First-principles data

Compound, Functional, Remark, Result
Σ9 (114)[1-10] symmetric tilt boundary in fcc Cu, GGA-PBEsol, the same calculation in r2SCAN missed its lab check; a lower structure may exist; may depend on the cell's size, interfacial energy of the grain boundary 0.683 J m-2
Σ59(7-13)[11-2] symmetric tilt GB in fcc Ir, RPBE, the same calculation in r2SCAN missed its lab check, interfacial energy of the grain boundary 1.744 J m-2
the asymmetric 48.6° grain boundary (2 -5 0)/(-14 -1 8) (Σ87) in bcc Mo, GGA-PBEsol, not checked against measurements, specific grain boundary energy 2.25 J m-2